Crystal, Symmetry, Case, Method, Remark, E_f [eV]
TaWMo5, "I4mm, tetragonal", "neutral tantalum on the molybdenum site (site 5 of 5), pure-element reservoirs, 35-atom supercell", r²SCAN+SOC, doubtful: it includes the strain energy of another functional's geometry, -0.04
Au4Cu, "C2/m, monoclinic", "neutral hydrogen in an interstitial position, gold-rich, 30 atoms/cell", DFT-PBEsol, -, 0.64